With r2SCAN+rVV10 with HSE06 band edges, we obtain for the Zr_Y defect in CaYCuTeSe₂ (space group Cmcm, No. 63) (in the growth limit that most favours this defect) (remark: further charges may be stable) a formation energy (charge +1, Fermi level at VBM) of 0.11 eV, a formation energy (charge 0, Fermi level at VBM) of 1.07 eV and a formation energy (charge -1, Fermi level at VBM) of 2.77 eV.